Simulation summary

Calculations on the C-C pair (C_O–C_O) in hafnium zirconate [Pc, #7] (polar orthorhombic phase, Hf and Zr in alternate (001) planes, charge -1, spin 1/2, on the O site with 2 Hf and 2 Zr at a mean 2.19 Å and the O site with 2 Hf and 2 Zr at a mean 2.19 Å, about C1 symmetry, nucleus: O with 2 Hf at 2.12 to 2.23 Å and 2 Zr at 2.17 to 2.24 Å, 2.85 Å from the atom with the most spin) with HSE06 (remark: this charge is never the stable one) yield a smallest-magnitude principal value of the ¹⁷O hyperfine tensor of -4.42 MHz, a principal component of A(¹⁷O) with the second-largest magnitude of -4.55 MHz, a ¹⁷O HFC principal value Aii (greatest in magnitude) of -9.21 MHz and an A_iso^core(¹⁷O) of 0.98 MHz.

With G0W0@ωB97X-D3(BJ)//ωB97X-D3(BJ), we obtain for gaseous Mo(NtBu)(NH2) (name: amido(tert-butylimido)molybdenum) (remark: not checked against measurements) a binding energy of occupied level 7, counted from the highest, with levels of like energy grouped of 9.6 eV, a binding energy of occupied level 8, counted from the highest, with levels of like energy grouped of 10.0 eV, a binding energy of occupied level 9, counted from the highest, with levels of like energy grouped of 10.4 eV, a binding energy of occupied level 10, counted from the highest, with levels of like energy grouped of 11.8 eV, a binding energy of occupied level 11, counted from the highest, with levels of like energy grouped of 12.1 eV and a binding energy of occupied level 12, counted from the highest, with levels of like energy grouped of 12.2 eV.

Calculations on the insertion reaction SiH(CH₃)₃ + SiF₂ → CH₃SiH(CH₃)SiF₂CH₃ in the gas phase with ωB97X-D3(BJ) yield a Si–C distance in the product (broken bond) of 3.58 Å, a residual Si···C Mayer bond order in the product after cleavage of that bond of 0.00, a Si-Si distance (new bond in the product) of 2.33 Å, a Si-Si Mayer bond order (new bond in the product) of 0.92, a length of the newly formed Si–C bond in the product of 1.85 Å and a Mayer bond order (MBO) of the newly formed Si–C bond in the product of 1.14.

With r2SCAN, we obtain for cleavage on the (10-11) plane of Al2O3 [R-3c] (corundum-type structure) (remark: this method missed its lab check; leaves out plastic flow and lattice trapping) an ideally brittle (Griffith) mode I toughness, minimised over crack front orientation of 1.43 MPa m^0.5 and a Griffith fracture toughness K_Ic (max. over crack front orientations) of 1.44 MPa m^0.5.

With PBEsol, we obtain for the band of the bend of OH bonded to three La (the highest in wavenumber of 4 such; one mode per cell) at the reacting site before the step O-H* + HfCl4 → O-HfCl3* + HCl on hydroxyl-terminated hexagonal La₂O₃(0001) with a surface OH density of 10.0 nm⁻² (1.2 nm² per periodic cell) (remark: such values missed their lab check in r2SCAN+rVV10; one of several forms of this termination) a harmonic frequency of 842 cm⁻¹.

Calculations on CH₃CH₂I* dissociation to CH₃CHI* + H* on CH₂CHCH₂/Mo(110) with 2.7 CH₂CHCH₂ species/nm² (slab cell with a surface area of 1.12 nm²) with RPBE//rev-vdW-DF2 (remark: the barrier may be too high, as the path starts above the reactants' lowest state; any barrier to entering the layer is left out; a reactant or product has no intact minimum; further bonds break past the saddle) yield a transition-state energy relative to the gas-phase reactant of 1.12 eV.

Calculations on the transition state for the gas-phase protolysis reaction IrCl₃ + HCOOH → Ir(HCOO)Cl₂ + HCl (on the triplet potential energy surface) with ωB97X-D3(BJ) yield a length of the breaking Ir–Cl bond of 2.47 Å, a Mayer bond order (MBO) of the Ir–Cl bond being broken of 0.43, a length of the breaking H–O bond of 1.80 Å, a Mayer bond order (MBO) of the H–O bond being broken of 0.07, a forming Ir–O bond length of 2.04 Å and a Mayer bond order (MBO) of the Ir–O bond being formed of 0.73.

Calculations on the etch step (*Ge)2(*GeH)Ge(OH) + HF(g) + HF(g) → (*Ge)(*GeH)GeF(OH) + *GeH + HF(g) (HF breaking the Ge-Ge back bond, with a second HF as the proton's relay) on Ge(100)-(2×1), with one OH and one H on each dimer, and every OH on the same side of the row (at the Ge that starts bonded to O at 1.80, Ge at 2.44, Ge at 2.45 and Ge at 2.52 Å, whose 2.44 Å bond breaks, 1.28 nm² cell) with rev-vdW-DF2//r2SCAN+rVV10 (remark: r2SCAN+rVV10 missed its lab check on barriers; the relay never takes the proton) yield an activation barrier relative to the adsorbed reactants of 1.87 eV, a TS energy relative to isolated reactants of 0.24 eV and a reverse barrier from the adsorbed products of 0.86 eV.

Calculations on interstitial carbon close to the interface of nitridated SiO₂ on the polar faces of 4H-SiC (5.6 Å into the amorphous SiO2 from interface 1, the Si face, (0001), of 4H-SiC against nitrided SiO2, bonded to 1 O + 1 Si at charge +2, bonded to 1 O + 2 Si at charge -1) with TASK (remark: one site in one model; one charge is only metastable; includes a wider rearrangement of the stack; the same calculation in HSE06 missed its lab check) yield a thermodynamic transition level ε(+1/0) relative to the 4H-SiC valence band maximum of -0.36 eV and a thermodynamic transition level ε(0/-1) relative to the 4H-SiC valence band maximum of 3.53 eV.

Calculations on an In atom (bonded to 6 O; 3.71 Å from the defect) at an O vacancy holding one H (charge -1; as H on metal; the missing O was bonded to 2 In and 2 Ga; nearest metals Ga at 1.6 Å, Ga at 1.7 Å, In at 2.5 Å, In at 2.9 Å and In at 3.5 Å) in a-InGaZnO (In:Ga:Zn = 3:2:1) with LAK on r2SCAN geometries (remark: such values missed their lab check, which had only other elements; a learned potential made the glass; metals trap two of the electrons, and in HSE06 such forms are almost never as stable as charge +1; includes a lasting rearrangement of the glass; the sign means little, as η is near 1) yield a ¹¹⁵In quadrupolar coupling constant C_Q of -273 MHz.

With r2SCAN, we obtain for the Cl-Mg pair (Cl_O–Mg_Ga) in β-gallium sesquioxide [C2/m, #12] (charge 0, on the Ga site with 6 O at 1.94 to 2.07 Å and the O site with 3 Ga at 1.84 to 1.94 Å, atom: Mg with 5 O at 1.96 to 2.14 Å and 1 Cl at 2.40 Å, part of the defect) a ground-state partial charge on magnesium from Bader analysis of 1.68 e.

With HSE06 on r2SCAN geometries, we obtain for 3C-SiC (F-43m) with S on 1.56% of the Si sites (7.6×10²⁰ cm⁻³) (periodic array of neutral dopants, at the undoped r2SCAN lattice, site symmetry -43m, no spin-orbit coupling) (remark: not checked against measurements; another form is close in energy, and other methods may prefer it) a height of the Fermi level above the conduction band bottom of 0.614 eV.

Calculations on Mo incorporated on the Ga sublattice in wurtzite gallium mononitride (charge +1, spin 1, about C3v symmetry, nucleus: Ga with 4 N at 1.94 to 1.98 Å, 3.27 Å from the atom with the most spin, mean of 3 alike) with PBEsol on HSE06 geometries (remark: the isotropic part lacks core polarization) yield a Fermi contact term for ⁶⁹Ga of 41.4 MHz and a ⁶⁹Ga anisotropic hyperfine parameter b (A∥ = a + 2b) of 2.38 MHz.

With optB88-vdW//rev-vdW-DF2, we obtain for cyclo-CH₂CH₂CH₂CH₂CH₂ adsorbed on the Si/Ti-terminated Ti₅Si₃(0001) surface (remark: the same calculation in rev-vdW-DF2 missed its lab check; the program warned about an electronic state) an E_ads (negative if bound) of -0.63 eV and a formation energy ΔEf with respect to gaseous CH₄ and H₂ of 2.85 eV.

Calculations on an O atom (bonded to 1 In, 1 Ga and 1 Zn; 2.64 Å from the defect) at interstitial H (charge -1; as a hydroxyl; nearest metals Zn at 2.5 Å, In at 2.5 Å, Zn at 2.5 Å, In at 2.6 Å and Zn at 2.6 Å) in InGaZnO₄ quenched into the amorphous state at 3 K ps⁻¹ with HSE06 on r2SCAN geometries (remark: such values missed their lab check; a learned potential made the glass; it may ionize in a larger cell; metals trap two of the electrons, and in HSE06 such forms are almost never as stable as charge +1; includes a lasting rearrangement of the glass) yield a ¹⁷O quadrupolar coupling constant C_Q of 5.25 MHz.

With r2SCAN, we obtain for Si3Ge (P-4m2) with Sn on 0.521% of the Si sites (1.9×10²⁰ cm⁻³) (ordered alloy, periodic array of neutral dopants, site beside 2 Si and 2 Ge, at the undoped r2SCAN lattice, site symmetry mm2, no spin-orbit coupling) (remark: not checked against measurements; another form is close in energy, and other methods may prefer it) a free carriers per dopant in the host bands of 0.00.

With rev-vdW-DF2, we obtain for the reaction CH* → C* + H* on Al-terminated D023-ZrAl3(110) (remark: the surface itself rearranges) a stretched C-H bond length in the TS geometry (bond breaking) of 1.59 Å, an absolute value of the transition-state imaginary frequency, frozen slab of 1069 cm⁻¹, a q_Bader(ads) at the TS of -2.50 e and a ZPE correction to Ea,fwd of -0.13 eV.

Calculations on N incorporated on the O sublattice in cassiterite (tin(IV) oxide) (total magnetic moment 1 μB for q = 0 and 0 μB for q = -1) with HSE06 (remark: such energies were too low in their lab check) yield a vertical optical transition energy for electron ionization at q = -1 of 1.41 eV and a vertical PL energy, valence band hole captured by the defect at q = -1 of 1.45 eV.

Calculations on As on In's site in zinc-blende InP [F-43m] (net spin 1 μB at charge +1 and 0 μB at charge 0) with HISS (remark: such values missed their lab check) yield a luminescence band width at 0 K for capture of an electron by the defect with charge +1 of 0.17 eV and a luminescence band width at 0 K for capture of a hole by the defect with charge 0 of 0.16 eV.

Calculations on the reaction Si-O-H* + SiH(NMe2)3 → Si-O-SiH(NMe2)2* + HNMe2 (next cycle's ligand exchange; following O-H* + SiCl4 → O-SiCl3* + HCl and then O-SiCl3* + H2O → O-SiCl2(OH)* + HCl and then O-SiCl2(OH)* + H2O → O-SiCl(OH)2* + HCl and then O-SiCl(OH)2* + H2O → O-Si(OH)3* + HCl; the grafted Si is bonded to one O of the surface) on α-cristobalite SiO2(101) with 4.9 single silanols per nm² (1.63 nm² cell) with transition-state theory on rev-vdW-DF2//r2SCAN+rVV10 (remark: r2SCAN+rVV10 missed its lab check on barriers) yield a log10(kf/s⁻¹) at 100 °C starting from the adsorbed pre-reaction complex of 4.2, a log10(kf/s⁻¹) at 200 °C starting from the adsorbed pre-reaction complex of 6.0, a log10(kf/s⁻¹) at 300 °C starting from the adsorbed pre-reaction complex of 7.2 and a log10(kf/s⁻¹) at 400 °C starting from the adsorbed pre-reaction complex of 8.1.

With r2SCAN, we obtain for Ti-substituted Zn₂SnO₄ (P₄₁₂₂) (6.25% Sn-site substitution, [Ti] = 7.7×10²⁰ cm⁻³) (periodically doped with neutral impurities, r2SCAN cell parameters from before doping, excluding SOC) (remark: not checked against measurements) a centroid of the Ti d resonance in the conduction band with respect to the VBM of 3.49 eV, a lowest energy of the titanium d level in the conduction band, referenced to the top of the valence band of 3.27 eV, an upper edge of the Ti d level in the conduction band relative to the VBM of 3.82 eV, a fractional occupation of the Ti d level in the conduction band of 0.0 % and a Ti contribution to the Ti d-derived level in the conduction band of 71 %.

Calculations on a Zn atom (bonded to 4 O; 3.61 Å from the defect) (the higher in coupling of 2 such) at an O vacancy holding two H (charge +2; as one H on metal and a hydroxyl; the missing O was bonded to 3 In and 1 Zn; nearest metals In at 2.1 Å, In at 2.2 Å, Zn at 2.7 Å, In at 2.7 Å and Zn at 2.9 Å) in a-InGaZnO (In:Ga:Zn = 3:1:1) with r2SCAN (remark: such values missed their lab check; a learned potential made the glass) yield a ⁶⁷Zn C_Q of 14.0 MHz and an EFG asymmetry parameter η of 0.81.

Calculations on a Co atom (bonded to 5 C and Co; one of 2 alike) of intact adsorbed dicobalt hexacarbonyl tert-butylacetylene on clean monoclinic HfO₂(1̄11) surface (adsorbate coverage of 0.76 per nm²) with HSE06 ΔSCF on r2SCAN+rVV10 geometries (remark: its lab check passed, but had no case like this; its calibration, in a metal, may not carry over; at best metastable, as a reacted form is lower; less sure for a transition metal in a compound) yield a Co 2p3/2 core-level binding energy (CLBE, from the surface's pre-adsorption vacuum level, aligned to one measured peak) of 785.66 eV.

With spin-polarized r2SCAN+rVV10 on geometries relaxed without spin, we obtain for a wurtzite Al₀.₆₇Sc₀.₃₃N(0001) film sandwiched between two Pt(111) electrodes under short-circuit boundary conditions (8 cation planes thick, ordered alloy with zigzag chains of the rarer cation, fcc Pt strained to fit the film, abrupt single-domain model, with Sc in place of all the outermost cations at its top interface, polarized toward the top interface) (remark: the same calculation in HSE06 missed its lab check) a Φn (P pointing away from the interface) of 1.96 eV, a Schottky barrier for electrons ΦBn (P toward the contact) of 3.07 eV, a hole injection barrier at the electrode from which the polarization points away of 1.45 eV and a hole barrier Φh at the interface with positive bound polarization charge of 0.34 eV.